Simulation summary

Task: estimate the r2SCAN+rVV10 result for the reaction Si-C + CH3OH → Si-OCH3 + H-C of one molecule with one Si-C bond in a-SiOCN containing 11 at.% H (Si40O40N18C10H14 cell) (one representative 1.84 Å Si–C bond, first shell of attacked Si: 1 O + 3 C, of leaving C: 2 H + 2 Si at 105°, 109° and 114° from the bond, values at the reaction saddle point) (remark: the glass is a bond-switching model).
Answer: QTAIM charge of the attacked Si center 2.82 e, net atomic charge of the leaving C from Bader analysis -1.34 e, Bader charge q of the O from the incoming molecule -1.28 e and Bader effective charge of the H atom that undergoes transfer 0.46 e

Task: estimate the r2SCAN+rVV10 result for the reaction Si-C + HCl → Si-Cl + H-C of one molecule with one Si-C bond in silicon oxycarbide (amorphous, 9 at% C, 0 at% H, model formula Si42C10O64) (at one 1.88 Å bond picked for a low product, with the attacked Si bonded to 3 O and 1 C, and the leaving C to 4 Si at angles of 108°, 110° and 128° to the bond, at the transition state) (remark: the glass is a bond-switching model; other bonds change too; the highest of 2 saddles).
Answer: QTAIM charge of the attacked Si center 3.14 e, net atomic charge of the leaving C from Bader analysis -2.47 e, Bader charge q of the Cl from the incoming molecule -0.55 e and Bader effective charge of the H atom that undergoes transfer 0.27 e